DFT results

Within r²SCAN, Ga₂RhMn in P4/mmm is found to have a plasma energy ħω_p of 4.05 eV, an rms electron group velocity at E_F of 4.39 ×10⁵ m/s, a ρ_0 × λ of 14.5 ×10⁻¹⁶ Ω m², a min. plasma freq. of 3.67 eV, a largest principal plasma frequency of 4.73 eV and a ρλ along the most favorable axis of 10.4 ×10⁻¹⁶ Ω m².